Computed values

Calculations on a Ga atom (neighbours O at 1.81, 1.83 and 1.94 Å; H at 1.58 Å; nearest metal Zn at 3.06 Å; 1.58 Å from the defect) at an O vacancy holding one H (charge -1; as H on metal; the missing O was bonded to 1 In, 1 Ga and 1 Zn; nearest metals Zn at 1.6 Å, Ga at 2.0 Å, In at 2.5 Å, Ga at 3.2 Å and Zn at 3.7 Å) in amorphous InGaZnO4 of low density (4.75 g/cm³) with HSE06 ΔSCF on r2SCAN geometries (remark: not checked against measurements; a learned potential made the glass; metals trap two of the electrons, and in HSE06 such forms are almost never as stable as charge +1; without the cell's charged background, about 0.2 eV higher per unit of positive charge) yield a Ga 2p XPS binding energy shift vs. the mean over Ga atoms in the defect-free film of -0.05 eV.